In the lab, Mg2FeH6 (Fm-3m) shows a density of 2.72 g/cm³.
Task: estimate the GGA-PBEsol result for magnesium iron hexahydride (Mg$_2$FeH$_6$) [Fm$\bar{3}$m].
Answer: density ρ 2.87 g/cm^3

Q: What does r2SCAN+rVV10 give for calcite-type vanadium borate?
A: The density ρ is 4.11 g/cm^3, the energy relative to competing phases is -16 meV atom⁻¹ and the cohesive energy E$_c$ is 6.64 eV/atom.

Q: What does r2SCAN+rVV10 give for BaAgCuO4 [Amm2]?
A: The density ρ is 5.51 g/cm^3, the energy relative to competing phases is 58 meV atom⁻¹ and the cohesive energy E$_c$ is 4.23 eV/atom.

In experiments on FeTiO3 (ilmenite, R-3), the density is 4.7 g/cm³ (specific gravity).
Task: estimate the r2SCAN+U result for ferrous titanate (FeTiO$_3$) [Cc].
Answer: density ρ 4.79 g/cm^3 and energy relative to competing phases 25 meV atom⁻¹

Task: estimate the GGA-PBE result for Ta$_7$C$_6$ [R$\bar{3}$].
Answer: density ρ 14.28 g/cm^3, energy relative to competing phases 7 meV atom⁻¹, cohesive energy E$_c$ 8.63 eV/atom and DOS at the Fermi level 0.38 per eV per atom

Q: What does r²SCAN give for YAsTe [Pnma]?
A: The density ρ is 6.34 g/cm^3, the energy relative to competing phases is -13 meV atom⁻¹ and the cohesive energy E$_c$ is 4.45 eV/atom.

In the lab, BiFeO3 (perovskite, R3c) shows a density of 8.331 g/cm³ (from unit-cell volume).
Task: estimate the r²SCAN result for BFO (BiFeO$_3$) [Cc].
Answer: density ρ 7.70 g/cm^3, energy relative to competing phases 5 meV atom⁻¹ and cohesive energy E$_c$ 4.58 eV/atom

Task: estimate the r²SCAN result for half-Heusler VRuSb [F-43m].
Answer: density ρ 8.39 g/cm^3 and cohesive energy E$_c$ 4.82 eV/atom

Task: estimate the r2SCAN+rVV10 result for cubic antiperovskite Mg$_3$AsN.
Answer: density ρ 3.64 g/cm^3 and cohesive energy E$_c$ 3.58 eV/atom

Task: estimate the r²SCAN result for LaPtAl$_2$ [Cmcm].
Answer: density ρ 7.53 g/cm^3, energy relative to competing phases -20 meV atom⁻¹, cohesive energy E$_c$ 5.22 eV/atom and DOS at the Fermi level 0.41 per eV per atom

Q: What does r2SCAN+U give for MgMnF$_4$ [P2$_1$/c]?
A: The density ρ is 3.59 g/cm^3 and the energy relative to competing phases is 7 meV atom⁻¹.

Q: What does r2SCAN+rVV10 give for NaTlSe$_2$ [I$\bar{4}$2d]?
A: The density ρ is 5.20 g/cm^3, the energy relative to competing phases is 32 meV atom⁻¹ and the cohesive energy E$_c$ is 2.88 eV/atom.

In the lab, AgInS2 (chalcopyrite, I-42d) shows a density of 5 g/cm³ (X-ray).
Q: What does r2SCAN+rVV10 give for AgInS2 [R-3m]?
A: The density ρ is 6.06 g/cm^3, the energy relative to competing phases is 6 meV atom⁻¹ and the cohesive energy E$_c$ is 3.53 eV/atom.

Q: What does r2SCAN+rVV10 give for NaO3 [Imm2]?
A: The density ρ is 2.33 g/cm^3, the energy relative to competing phases is 29 meV atom⁻¹ and the cohesive energy E$_c$ is 3.08 eV/atom.

Experiment gives BaICl (Pnma) a density of 4.6 g/cm³ (Eu-doped).
Task: estimate the GGA-PBE result for barium chloroiodide (BaICl) [Pnma].
Answer: density ρ 4.64 g/cm^3, energy relative to competing phases -19 meV atom⁻¹ and cohesive energy E$_c$ 3.79 eV/atom

Task: estimate the r2SCAN+rVV10 result for Tl$_4$CdTe$_3$ [Iba2].
Answer: density ρ 8.41 g/cm^3 and cohesive energy E$_c$ 2.64 eV/atom

Task: estimate the r²SCAN result for LaMnO$_4$(OH)$_2$ [F222].
Answer: density ρ 3.75 g/cm^3, energy relative to competing phases 158 meV atom⁻¹ and cohesive energy E$_c$ 4.64 eV/atom

Task: estimate the r2SCAN+rVV10 result for AgAuI$_2$ [I$\bar{4}$2d].
Answer: density ρ 6.87 g/cm^3, energy relative to competing phases 123 meV atom⁻¹ and cohesive energy E$_c$ 2.51 eV/atom

Q: What does GGA-PBEsol give for Sc$_4$CoC$_2$O [P6$_3$/mmc]?
A: The density ρ is 4.43 g/cm^3 and the DOS at the Fermi level is 0.23 per eV per atom.

Q: What does r²SCAN give for ScPdSn [P$\bar{6}$2c]?
A: The density ρ is 7.70 g/cm^3, the cohesive energy E$_c$ is 4.68 eV/atom and the DOS at the Fermi level is 0.32 per eV per atom.

Q: What does r2SCAN+rVV10 give for Hg$_3$TeBr$_6$ [P1]?
A: The density ρ is 5.96 g/cm^3 and the cohesive energy E$_c$ is 1.82 eV/atom.

Q: What does r2SCAN+rVV10 give for Nb$_2$VS$_4$ [Pc]?
A: The density ρ is 5.01 g/cm^3, the energy relative to competing phases is 42 meV atom⁻¹ and the cohesive energy E$_c$ is 5.74 eV/atom.

Task: estimate the r²SCAN result for NaSr$_4$N$_2$I$_3$ [R$\bar{3}$m].
Answer: density ρ 4.65 g/cm^3, energy relative to competing phases 23 meV atom⁻¹ and cohesive energy E$_c$ 3.48 eV/atom

Q: What does r²SCAN give for Ru$_4$Rh$_3$Pt$_9$ [Pm$\bar{3}$m]?
A: The density ρ is 17.49 g/cm^3, the energy relative to competing phases is 77 meV atom⁻¹, the cohesive energy E$_c$ is 5.75 eV/atom and the DOS at the Fermi level is 1.33 per eV per atom.